{"formula": "Sc5MgRh4", "sg": "P4/mmm", "xc": "r2SCAN", "DOS at E_F [per eV per atom]": 0.39}
{"formula": "Sc3Cu8", "sg": "C2/m", "xc": "r2SCAN", "DOS at E_F [per eV per atom]": 0.45}
{"formula": "Zr2TiNi3PdAs4", "sg": "Pm", "xc": "r2SCAN", "DOS at E_F [per eV per atom]": 0.21}
{"formula": "Ti6O2N", "sg": "P-31m", "xc": "r2SCAN", "DOS at E_F [per eV per atom]": 0.67}
{"formula": "La4In3Sn", "sg": "Pmm2", "xc": "r2SCAN", "DOS at E_F [per eV per atom]": 0.61}
{"formula": "Y6RuTe2", "sg": "P-62m", "xc": "r2SCAN+rVV10", "DOS at E_F [per eV per atom]": 0.80}
{"formula": "Ti2Zn", "sg": "Cmcm", "xc": "r2SCAN", "DOS at E_F [per eV per atom]": 0.65}
{"formula": "Pd12CuB4", "sg": "Im-3", "xc": "r2SCAN", "DOS at E_F [per eV per atom]": 0.42}